DFT results

[PBE] Hf2Ta3CrC6 [Cm]: ⟨d⟩ from the Cr site to its 6 NNs = 2.226 Å